DFT results

With DFT-r2SCAN, we obtain for the V_Si–O complex in TiSi₂ (space group Fddd, orthorhombic) (O next to 1 Si and 2 Ti) a shortest O-Si interatomic distance of 1.74 Å, a shortest O-Ti interatomic distance of 1.91 Å and an O offset from the closest perfect-lattice Si position (a vacancy) of 1.29 Å.
Calculations on interstitial O in RhSi (space group Pnma) (another low site, O next to 1 Si and 3 Rh, 1.20 Å from the nearest ideal Si site) with DFT-r2SCAN yield a shortest O-Si interatomic distance of 1.64 Å and a shortest O-Rh interatomic distance of 2.08 Å.